formula  symmetry  system  method  electron work function [eV]
V2Mo3Cr4  P-3m1  (10-10) surface, 14.5 Å film  SCAN+rVV10  4.17